{"compound": "amorphous Al2O3 surface with an OH density of 7.2 nm⁻²", "system": "reaction O-[C6H12BO2]* + MoO2Cl2 → O-MoOCl2(O[C6H12BO2])* at a full inhibitor layer of pinacolborane (bound by HBpin + H* → BC6H12O2* + H2; 2.7 per nm²), less one molecule per cell,, simulation cell cross-section 1.11 nm²", "method": "r2SCAN+rVV10", "remark": "one patch of a glass that a learned potential made; the slab has a lower form", "net Bader charge of the reacting B atom at the TS [e]": 2.40, "net Bader charge of the reacting Mo atom at the TS [e]": 2.61}